Simulation summary

At the hybrid DFT (HSE06) level, Al2 Ga1 V3 Zn6 (C2/m, #12) (external pressure of 6 GPa) shows a D(E) averaged from about 0.4 eV below to about 0.4 eV above EF of 0.224 states/eV per atom. At the DFT (r2SCAN) level, scheelite-type BaMoO4 (I41/a, #88) shows a D_calc of 4.908 g/cm3, a mean nearest-neighbor separation of 1.935 angstrom, a length of lattice vector a of 5.616 angstrom, a length of lattice vector c of 12.76 angstrom and a mean Ba–neighbor distance (8 nearest neighbors) of 2.769 angstrom. As measured, it has a density of 4.975 g/cm³ (scheelite) and a = 5.62, c = 12.82 Å (scheelite, X-ray diffraction). According to r2SCAN+D3(BJ), Ga2AlP2Sb (Cm) (on the lattice of Ga2AlP2As) has a calculated lowest direct bandgap of 0.982 eV. According to HISS, Sr2SnTe3 (C2/m) has a calculated band gap of 2.05 eV. At the PET-OMAD-S (machine-learned potential) level, Ca1 S2 Sc1 (P63/mmc, #194) shows a bulk modulus K of 81 GPa. According to DFT (r2SCAN), Hf4PtRh (P4/mmm) has a D_calc of 14.80 g/cm3, a mean nearest-neighbor separation of 2.845 angstrom, a length of lattice vector a of 3.279 angstrom, a length of lattice vector c of 10.56 angstrom and a ⟨dNN⟩ (Rh site, 8-fold coordination) of 2.832 angstrom. According to PET-OMat-S+D3(BJ) (machine-learned potential), As1 Ba1 I1 Se2 Sr3 (Pm, #6) has a GH of 23.14 GPa, a Hill-averaged Young's modulus of 57.40 GPa, a highest phonon frequency at q = 0 for the cell used in the calculation of 160.9 1/cm, a ΔE_mix vs. P2/m Ba4AsSe2I and P2/m Sr4AsSe2I of 8.965 meV per atom, a Poisson's ratio (Voigt–Reuss–Hill average) of 0.240 and a polycrystalline longitudinal elastic wave velocity vl of 3.798 km s⁻¹. At the PET-OMAD-S (machine-learned potential) level, infinite-layer SrCuO2 (P4/mmm) shows a mean atomic volume of 12.9 Å³/atom.